scandium yttrium gallium oxide (Sc6YGaO12) [R-3, No. 148] by HLE16 => orientationally averaged electronic relative permittivity εr,∞ 4.219, n_avg (long-wavelength limit, mean over directions) 2.054, refractive index difference ne − no -0.021
Ti6AlSb2 [P-62m] by GGA-PBEsol => atomic volume 17.8 Å³ per atom
beryllium zinc sulfide (BeZnS2) [P-4m2, No. 115] by r²SCAN => electron effective mass m* 0.41 m_0
Mg2SO [Cmmm] by r²SCAN => E_form -2.16 eV atom⁻¹
indium aluminum arsenide (In3AlAs4) [Pm, No. 6], lattice fixed to that of In3AlSb4 by r²SCAN => mean NN distance 2.738 angstrom, avg. NN distance at the As site (4 neighbors) 2.797 angstrom
Sr2SBr2 [R-3m, No. 166] by rVV10 => compression modulus 23 GPa
MgCdHgSnO4 [Cm, No. 8] by HSE06 => computed band gap 0.00 eV
Na5AuO2Te [P4/mmm] by GGA-PBEsol (remark: without LO-TO splitting) => ω_max(Γ) 609 1/cm